Calculated properties

[PBEsol] Si₆C₃Sn₂Ge (Fmm2, No. 42): calculated band gap = 0.00 eV
[HSE06] Ni5Ge (P-1): density of states within about 0.4 eV of the Fermi level = 0.318 states/eV per atom, spin polarisation near the Fermi level = -19.05 %, largest spin moment on one atom = 0.970 μB
[optB86b-vdW] NaZnSeH (R3̄m, No. 166): energy of formation = -0.59 eV/atom
[r2SCAN] LaNaO₂ (R3̄m, No. 166), on the lattice of LaCuO2: calculated band gap = 2.01 eV
[PBEsol+DMFT] CuSiSO₂ (Pmc2₁, No. 26), at 4 GPa: largest lasting moment of a d shell in the paramagnet = 0.048 μB, largest instantaneous moment of a d shell = 0.407 μB, mass enhancement of the quasiparticles = 1.026
[SevenNet-l3i5 (machine-learned potential)] NiLuZn (P6̄2m, No. 189): lowest optical phonon at the zone centre (negative if imaginary) = 40.83 cm⁻¹
[HISS] Lu₂Ir₃Ga (R3̄m, No. 166): calculated band gap = 0.00 eV
[PBEsol] LaTaPO (P4/nmm, No. 129): volume = 18.2 Å³/atom